DFT results

Compound, Case, Theory, Remark, Result
"rearranged form of bare monoclinic HfO2(001), then modified (O replaced by 2 Br: 0.9 per nm²)", "recoil ejection of Hf from the surface, kick along the outward normal to the Hf atom, which has 5 Hf-O and 1 Hf-Br bonds to the surface and lies 1.92 Å below the highest atom, 1.06 nm² cell at 0 K", r2SCAN molecular dynamics, "not checked against measurements; may be off, as the trajectory didn't conserve energy well; it probably has to squeeze past another atom; a weaker kick sends it skimming sideways, and might free it in the end", threshold recoil energy at which the Hf leaves as HfO2 14.6 eV
gas-phase dissociative ionization e⁻ + Hf(NMe2)3(O2CH) → Hf(NMe2)2(O2CH)⁺ + NMe2 + 2 e⁻, -, r2SCAN-D4//ωB97X-D3(BJ), not checked against measurements, thermochemical threshold at 0 K 9.08 eV